Formula, Space group, Case, Method, Remark, Total magnetic moment per atom [μB per atom]
VSn4Te10, P-3m1, -3% uniaxial strain along [11-20], rVV10, -, 0.12
Cd3Dy, Fm-3m, -, DFT-LDA, not the ground state, 1.16